Computed values

crystal; symmetry; system; method; work function Φ [eV]
dicobalt boride (Co₂B); Pnma; (001) facet, outermost layer Co, subsurface B; DFT-r2SCAN; 4.67